Q: What does r2SCAN give for rhombohedral La₂N [R-3m]?
A: The formation energy is -1.01 eV per atom.

Task: estimate the r2SCAN result for monoclinic Sn₇Ga₈CoF₄₀ [C2].
Answer: shear modulus 19 GPa and Young's modulus 45 GPa

Task: estimate the LDA result for the (100) surface of ScZnGa2 [P4/mmm].
Answer: surface energy 1.53 J/m²

Task: estimate the r2SCAN+rVV10 result for a (001) slab of orthorhombic Cu₃CoLa₄ [Pmm2].
Answer: surface energy 0.79 J/m²

Q: What does the study of a defect (r2SCAN+rVV10, against HSE06's band edges) give for a Ge atom occupying an As lattice site in orthorhombic SnMgAsP [I2₁2₁2₁]?
A: The defect's formation energy in mid-gap, under the growth that favours it is 1.45 eV.

Task: estimate the r2SCAN result for a (213) slab of tetragonal BiPd₂ [I4/mmm].
Answer: surface energy 0.90 J/m²

Task: estimate the r2SCAN result for a (110) slab of tetragonal Ir₅CoSc₂B₂ [P4/mbm].
Answer: surface energy 2.41 J/m²

Task: estimate the r2SCAN result for orthorhombic Ni₃Ba₂N₂ [Aea2] (spin-restricted).
Answer: formation energy -0.49 eV per atom

Task: estimate the r2SCAN+rVV10 result for a (001) slab of monoclinic ScSbTe₃ [P2₁/m].
Answer: ionization potential 5.23 eV

Task: estimate the r2SCAN result for a (310) slab of monoclinic Zn₁₆Si₁₆Sb₃₁P [C2] (remark: may be polar).
Answer: surface energy 0.70 J/m²

Task: estimate the r2SCAN+rVV10, against HSE06's band edges result for interstitial Zn in Ag2GeTe2Se [Cmc21].
Answer: defect's donor level, below the conduction-band bottom 0.33 eV and defect's deepest level, from the nearer band edge 0.26 eV

Task: estimate the derived from HSE06, and from the study of doping limits (r2SCAN, against HSE06's band edges) result for trigonal MgAs₂O₆ [P-31m].
Answer: span between the two doping limits 3.37 eV